LiMgPtBi (space group F-43m) was studied in GGA-PBEsol (remark: without LO-TO splitting), where its highest zone-center phonon frequency equals 296 cm-1.

CaGe2Te3 (space group Immm) was studied in GGA-PBEsol (remark: without LO-TO splitting), where its highest zone-center phonon frequency equals 227 cm-1.

AuSbTe2 (space group Cmmm) was studied in GGA-PBEsol (remark: without LO-TO splitting), where its highest zone-center phonon frequency equals 165 cm-1.

Within PET-OMat-S (machine-learned potential), AuRu5 (space group P4/mmm) (remark: without LO-TO splitting) is found to have a highest zone-center phonon frequency of 228 cm-1.